Rh4TiHf5 (P4/mmm)
functional: r²SCAN+SOC
theoretical energy gap: 0.00 eV

Ga2Nb2Hf (P4/mbm), (100) surface plane, 7.0 Å film
functional: DFT-HSE06
theoretical energy gap: 0.00 eV